Formula  Symmetry  System  Functional  Remark  Result
cubic indium(III) oxide  -  Na in an interstitial position, q = +1  GGA-PBEsol  -  Na–O distance to the 3 nearest O neighbors 2.27 Å; Na–O bond-stretching force constant (3 nearest O neighbours) 1.9 eV/Å²; distance from Na to each of its 4th through 6th closest O neighbors 2.32 Å; bond-stretching force constant k between Na and its 4th through 6th closest O atoms 1.3 eV/Å²; Na–In distance to the 4 nearest In neighbors 2.59 Å; Na–In bond-stretching force constant (4 nearest In neighbours) 4.4 eV/Å²
amorphous Ga2O3  -  O atom (bonded to 3 Ga at 1.84 to 2.04 Å) (the higher in coupling of 2 such), defect-free, quenched sample 7  r²SCAN  such values missed their lab check; a learned potential made the glass  ¹⁷O NMR quadrupolar coupling parameter C_Q 6.83 MHz; ηQ 0.28
Ge(SiH3)3-H + H2O2 + NH3 in water, oxidation at the Ge-H bond (cluster model of SiGe)  -  +3 explicit H2O, [preassociated etchant] = 1 M, one-step oxidation  PBE0-D3(BJ)/SMD//B3LYP-D4  this method missed its lab check  Gibbs free energy of association of the separated reactants into the reactant complex at 25 °C 28.9 kJ/mol; TS free energy vs. isolated reactants (Ge-O and H-O made, Ge-H and O-O broken, with H transfer) at 25 °C 122.9 kJ/mol; Gibbs free energy of the product complex relative to the separated reactants at 25 °C -320.3 kJ/mol
(-111)-oriented monoclinic HfO2 after surface hydroxylation (2.3 × 10¹⁴ terminal and 2.3 × 10¹⁴ bridging OH groups/cm²)  -  surface O atom (bonded to 2 Hf, and to Al of the adsorbate; 0.7 Å below the adsorbate-free surface's top heavy atom) beside the adsorbed product of the step O-H* + AlMe3 → O-AlMe2* + CH4, surface concentration Γ = 0.76 nm⁻²  PBEsol ΔSCF on r2SCAN+rVV10 geometries  its lab check passed, but had no case like this; the product may have lower forms  binding energy Eb of the oxygen 1s level with respect to the vacuum level of the surface without adsorbates (calibrated to one measured line) 535.28 eV; oxygen 1s core-electron binding energy shift (ΔCEBE) from the same level in the substrate -0.07 eV
Pd at the Σ9 (111)/(-1-15)[1-10] ATGB of fcc Cu  -  solute swapped for a Cu atom 3.2 Å from the plane of the boundary, one per 1.00 nm² of boundary area  r²SCAN  this method missed its lab check  impurity segregation energy with respect to the substitutional position in bulk Cu (negative = attractive) -0.16 eV
α-cristobalite SiO2(101) with 4.9 single silanols per nm²  -  band of the bend of OH bonded to Si (mixed with the Si-O stretch of OH bonded to Si; motion of the slab's own bonds; the higher in wavenumber of 2 such; 4 modes per cell), 1.6 nm² cell  HSE06-D3(BJ)  such values missed their lab check in r2SCAN+rVV10  intensity-weighted harmonic frequency ΣI_iω_i/ΣI_i 987 cm⁻¹
rhodium aluminide  Pm-3m  under (110)[001] shear, all other stress components relaxed  r²SCAN  -  strain perpendicular to the slip plane at a shear strain of 1.4% 0.0 %; strain perpendicular to the slip plane at a shear strain of 3.5% 0.2 %; strain perpendicular to the slip plane at a shear strain of 7% 0.7 %; strain perpendicular to the slip plane at a shear strain of 10.5% 1.4 %; strain perpendicular to the slip plane at a shear strain of 14% 2.5 %; strain perpendicular to the slip plane at a shear strain of 17.5% 3.6 %
In-Zn-O in the amorphous phase (In:Zn at. ratio 1:1)  -  O atom (bonded to 1 In and 2 Zn; 2.46 Å from the defect) at an O vacancy (charge 0; the missing O was bonded to 1 In and 3 Zn; nearest metals In at 1.5 Å, Zn at 1.9 Å, Zn at 2.2 Å, Zn at 2.9 Å and Zn at 3.3 Å)  LAK on r2SCAN geometries  such values missed their lab check; a learned potential made the glass; the sign means little, as η is near 1  ¹⁷O NMR quadrupolar coupling parameter C_Q -3.95 MHz
4H-silicon carbide  -  Ge on the Si site next to Mg on the Si site, Si_h–Si_k site pair, M(q = -1) = 1 μ_B, M(q = -2) = 0 μ_B  r²SCAN  the pair isn't bound at some charges  ΔQ (-1/-2) 0.71 amu^½ Å; maximum atomic displacement between charge states -1 and -2 0.06 Å
purple gold  Fm-3m  Pd on the Al site, chemical potentials bounded by the elemental phases or spontaneous vacancy formation, competing compounds not considered  RPBE on r2SCAN geometries  not checked against measurements  Pd impurity formation energy in the Au-rich limit, referenced to bulk Pd -0.34 eV; Pd impurity formation energy in the Al-rich limit, referenced to bulk Pd 0.29 eV
molybdenum  Im-3m  self-supporting film (orientation (111), thickness 1.18 nm), thickness: 13 atomic layers, top-side adsorbate: ordered H at 5.8 atoms/nm², temperature: 300 K, transport direction: [10-1], partitioning: atomic-sphere projection  r²SCAN  -  layer-resolved ballistic conductance fraction (layer 12 from the top) 5.2 %; layer-resolved ballistic conductance fraction (layer 13 from the top) 12.3 %
InGaZnO4 (amorphous, 6.9 surface OH per nm²)  -  C atom (in C12H33HfN4; bonded to 3 H and N; one of 4 alike) of reacted Hf(NEtMe)4 (turned into C12H33HfN4 (with H from the slab, on Ga and O)), surface concentration Γ = 0.43 nm⁻²  HSE06 ΔSCF on r2SCAN+rVV10 geometries  not checked against measurements; one small patch, and a learned potential made the glass; the surface is metastable, as it has a lower form; other products may be lower  carbon 1s core-electron binding-energy shift relative to C bonded to 3 H and N in gaseous Hf(NEtMe)4, averaged over 4 such atoms -0.71 eV